Computed values

LAK on r2SCAN geometries gives an In atom (with a share of the trapped electrons; neighbours O at 2.04, 2.09 and 2.11 Å; nearest metal In at 2.88 Å; 1.65 Å from the defect) at an O vacancy (charge 0; the missing O was bonded to 3 In; nearest metals In at 1.6 Å, In at 1.7 Å, In at 2.0 Å and In at 3.8 Å) in amorphous In-Zn oxide (In:Zn = 5:1) (remark: such values missed their lab check, which had only other elements; a learned potential made the glass) a ¹¹⁵In quadrupolar coupling constant C_Q of -151 MHz and an asymmetry parameter η of the electric field gradient tensor of 0.16.